First-principles data

Task: estimate the r²SCAN+SOC result for HfCrIr₂ (P4/mmm, no. 123).
Answer: Cr orbital magnetic moment (spin quantization axis along c) 0.040 Bohr magnetons and local orbital moment on Cr for spin quantisation along the a axis 0.046 Bohr magnetons

Q: What does r²SCAN+rVV10 give for C₁₄H₁₂F₁₂I₂N₂ (P1̄, no. 2)?
A: The energy separation ΔE to the next valence band is 0.21 eV.

Task: estimate the r2SCAN meta-GGA result for HfRhPtGa (I-4m2).
Answer: real part of the dielectric function at 633 nm 8.4 and absorptive part ε_2 of the complex permittivity for 633 nm light 27

Q: What does r2SCAN meta-GGA give for SrCdAsH (P6₃mc, no. 186)?
A: The V_zz(Sr) is -0.097 ×10²¹ V/m², the strontium electric field gradient (EFG) asymmetry parameter is 0.00, the magnitude of the Sr quadrupole coupling constant is 0.716 MHz, the highest NQR transition frequency for Sr is 0.119 MHz, the V_zz(Cd) is -2.31 ×10²¹ V/m² and the cadmium electric field gradient (EFG) asymmetry parameter is 0.00.

Q: What does r²SCAN+rVV10 give for GeTeSe (C2/m, no. 12)?
A: The ω_p is 2.65 eV, the root mean square (RMS) electron velocity on the Fermi surface is 3.94 ×10⁵ m/s, the λ × ρ_0 is 34.3 ×10⁻¹⁶ Ω m², the minimum plasma frequency is 1.73 eV, the plasma frequency along the direction where it is highest is 3.36 eV and the product of bulk resistivity and mean free path (ρ_0λ) along the optimal axis is 26.8 ×10⁻¹⁶ Ω m².

Q: What does r²SCAN+rVV10 give for C₃H₉Br₃P₂ (P2₁/c, no. 14)?
A: The computed electronic band gap is 2.80 eV.

Task: estimate the r²SCAN+rVV10 result for Nb₂SeS₃ (P3m1, no. 156).
Answer: unscreened free-electron (Drude) plasma energy 1.72 eV, lowest unscreened intraband plasma energy over electric-field directions 1.25 eV, lowest plasmon frequency 0.54 eV, transparency window width above the plasmon energy 0.51 eV, percentage of solar radiation absorbed by an opaque slab 68 % and daylight transmission at 10 nm thickness 50 %

Task: estimate the r²SCAN+rVV10 result for C2H8NNaO6P2 (P-1).
Answer: average volume of sodium atoms by Bader partitioning 8.8 Å^3, average volume of carbon atoms by Bader partitioning 9.4 Å^3, average volume of phosphorus atoms by Bader partitioning 3.5 Å^3, average volume of oxygen atoms by Bader partitioning 17.7 Å^3, average volume of nitrogen atoms by Bader partitioning 11.5 Å^3 and average volume of hydrogen atoms by Bader partitioning 3.6 Å^3

Q: What does r²SCAN+rVV10 give for CdC₂O₄·3H₂O (P1̄, no. 2)?
A: The conduction-band effective mass 21° off the bc-plane normal is 4.3 m0, the electron effective mass at 12° from [101] is 10 m0 and the electron effective mass m* along a direction tilted 7° from the reciprocal axis b* is 35 m0.

Task: estimate the r²SCAN+rVV10 result for ZrH₂I₂Br₂ (C2/m, no. 12).
Answer: volume 28.5 Å3/atom

Task: estimate the r²SCAN+rVV10 result for K₆ZnBi₅ (Pmmn, no. 59).
Answer: heat of formation -0.47 eV/atom

When BaSm2Se4 (Pnma) is measured, the density is 6.02 g/cm³ (CaFe2O4 type, X-ray density).
Task: estimate the r²SCAN+rVV10 result for BaSm₂Se₄ (Pnma, no. 62) (remark: 4f levels left out).
Answer: hull distance 0.0 meV per atom and density ρ 6.01 g cm⁻³

Task: estimate the HSE06 hybrid DFT result for CsLiUCl₆ (P312, no. 149).
Answer: computed minimum direct band gap 3.30 eV

Task: estimate the r2SCAN meta-GGA result for Ag2TiGeO5 (Cmc21).
Answer: V_zz(Ti) 3.57 ×10²¹ V/m², titanium electric field gradient (EFG) asymmetry parameter 0.01, magnitude of the Ti quadrupole coupling constant 21.3 MHz, highest NQR transition frequency for Ti 4.57 MHz, V_zz(Ge) -5.69 ×10²¹ V/m² and germanium electric field gradient (EFG) asymmetry parameter 0.19

Q: What does r²SCAN+U give for Sr₂CuPtO₆ (P2₁/c, no. 14)?
A: The average volume of strontium atoms by Bader partitioning is 15.5 Å^3, the average volume of copper atoms by Bader partitioning is 8.4 Å^3, the average volume of platinum atoms by Bader partitioning is 11.1 Å^3 and the average volume of oxygen atoms by Bader partitioning is 12.1 Å^3.

Q: What does r2SCAN meta-GGA give for TaRhPd (I4mm)?
A: The V_zz(Ta) is 4.83 ×10²¹ V/m², the tantalum electric field gradient (EFG) asymmetry parameter is 0.00, the magnitude of the Ta quadrupole coupling constant is 370 MHz, the highest NQR transition frequency for Ta is 79.3 MHz, the V_zz(Rh) is -14.8 ×10²¹ V/m² and the rhodium electric field gradient (EFG) asymmetry parameter is 0.00.

Q: What does r2SCAN meta-GGA give for Bi₄O₄Se₃ (Amm2, no. 38)?
A: The computed electronic band gap is 0.91 eV.

Task: estimate the r2SCAN meta-GGA result for SrNb(PO₄)₂ (C2/m, no. 12).
Answer: elastic stiffness C46 -18.2 GPa

Q: What does r2SCAN meta-GGA give for Y(HF)(BF₄)₂F (P2₁/m, no. 11)?
A: The heat of formation is -3.27 eV/atom.

Task: estimate the r²SCAN+rVV10 shifted to the HSE06 gap result for C₁₆H₂₀CoMo₆N₆O₂₂ (P1̄, no. 2).
Answer: refractive index at 589 nm in a direction 34° from the a axis 1.86, index of refraction at 37° to the b-axis for a wavelength of 589 nm 2.08 and n at 589 nm along the indicatrix axis 12° from the crystallographic c axis 2.18

Task: estimate the r2SCAN meta-GGA result for Ti₂Pd₃Au₄ (C2/m, no. 12).
Answer: reflectance at a wavelength of 450 nm 61 %, reflectance at a wavelength of 550 nm 56 %, reflectance at a wavelength of 633 nm 54 % and reflectance at a wavelength of 650 nm 54 %

Q: What does r²SCAN+rVV10 give for K₂LaCeTe₄ (P2/m, no. 10)?
A: The electron effective mass m* is 24.00 m0.

Q: What does r2SCAN meta-GGA give for ScHf4C3N2 (R-3m)?
A: The average volume of scandium atoms by Bader partitioning is 8.9 Å^3, the average volume of hafnium atoms by Bader partitioning is 11.0 Å^3, the average volume of carbon atoms by Bader partitioning is 13.6 Å^3 and the average volume of nitrogen atoms by Bader partitioning is 13.7 Å^3.

Q: What does r2SCAN meta-GGA give for Fe₄Ni₅ (Immm, no. 71)?
A: The saturation magnetisation μ_0M_s is 1.75 T and the spin polarization at the Fermi level is -63 %.

Q: What does r²SCAN+U shifted to the HSE06 gap give for Ba₂CaCr₂O₆ (I4/mmm, no. 139)?
A: The RI at 589 nm (polarization ⊥ c) is 2.46 and the refractive index at 589 nm for light polarized along c is 2.08.

Q: What does r2SCAN meta-GGA give for MgPtNbO₆ (P4₂nm, no. 102)?
A: The average Bader charge of Mg is 1.77 e, the average Bader charge of Pt is 1.90 e, the average Bader charge of Nb is 2.88 e and the average Bader charge of O is -1.09 e.

Task: estimate the r²SCAN+rVV10 result for RbLiZnTe2 (I-4m2).
Answer: electron effective mass m* 0.22 m0

Q: What does r2SCAN meta-GGA give for BaPd2InSn (P4/nmm)?
A: The heat of formation is -0.70 eV/atom.

Task: estimate the r2SCAN meta-GGA result for CaSc3Fe (Pm-3m).
Answer: volume 25.0 Å3/atom

Task: estimate the r²SCAN+rVV10 result for W₃MoSe₄S₄ (P6̄m2, no. 187).
Answer: rate of change of the band gap with pressure -19.6 meV/GPa, computed band gap volume deformation potential 0.79 eV, computed direct band gap deformation potential ∂E_g,dir/∂ln V -1.81 eV and bulk modulus (K) 40.3 GPa

Q: What does r2SCAN meta-GGA give for MgAuAs (F4̄3m, no. 216)?
A: The density of states at the Fermi energy including spin-orbit interaction is 0.11 per eV per atom.

Q: What does r2SCAN meta-GGA give for SrPd₂Au₄ (I4/mmm, no. 139)?
A: The average interband contribution to Im(ε) in the 800–2500 nm range is 38.